At the DD-PBE0 on HSE06 geometries level, a substitutional calcium impurity at the indium site (CaIn) in bixbyite In2O3 in No. 206 (charge +1, spin 1, on the In site with 6 O at a mean 2.18 Å, about Ci symmetry) (remark: a lower, rearranged state exists) shows a total calcium spin population of -0.01 electrons, a total indium spin population of -0.06 electrons and a total oxygen spin population of 2.06 electrons.